[DFT-HSE06] SnBe2SiP4(100) (space group I-4), film thickness 5.2 Å: theoretical band-gap energy = 0.72 eV
[DFT-PBEsol] In3PAs2 (space group P-3m1): atomic volume = 21.8 A^3/atom
[LAK] NiRe2O8 (nickel perrhenate) (space group P-3m1), 2D sheet, 2L: maximum local spin moment = 1.728 μ_B
[DFT-HSE06] Ni2Co5 (space group C2/m) (remark: doubtful: it includes the strain energy of another functional's geometry): ΔHf = -0.07 eV/atom
[HISS] WSTe (space group R3m), 2D sheet, 4L: theoretical smallest direct gap = 2.102 eV, hole effective mass (harmonic mean over directions) = 0.554 m_0
[DFT (LDA)] SiO2 (silica) (space group I-42d), bismuth replacing silicon, 1 in every 16 substituted: net magnetic moment of the simulation cell (spin only) = 1 μ_B, maximum local spin moment = 0.134 μ_B
[WC] PdSbF6(001) (space group Fm-3m), film thickness 8.3 Å (remark: doubtful: this method may have relaxed the cell to another structure than the given one): work function = 7.37 eV
[rev-vdW-DF2] RuKOCl4 (space group C2/m) (remark: doubtful: it relaxed to a cell whose proportions differ from the given one's by over 8%): theoretical band-gap energy = 0.00 eV
[mBEEF] VMgN2(10-10) (space group R-3m), film thickness 5.8 Å: DOS near EF (about ±0.2 eV) = 0.138 states/eV per atom, spin polarization ratio near the Fermi energy = 74.63 %, maximum local spin moment = 1.874 μ_B
[DFT-r2SCAN] Y3O4Cl (space group Cmcm), sulfur replacing oxygen (site 1 of 3), 1 in every 16 substituted: substitution energy E_sub = 2.92 eV
[HISS] Sc2C (discandium carbide) (space group R-3m), (10-11) surface plane, film thickness 14.1 Å: work function = 3.09 eV
[DFT-HSE06] Al2In3Ti3, (10-10) slab, roughly 13 angstroms thick, using the ordered phase's crystallographic axes, outermost aluminum atoms replaced by tin: work function = 4.04 eV